Simulation summary

Within HSE06, InSr2NaI4Br2 (No. 1) (remark: doubtful: it includes the strain energy of another functional's geometry) is found to have an energy of mixing from NaSr2InBr6 and NaSr2InI6 in the R3 structure of 6.544 meV/atom.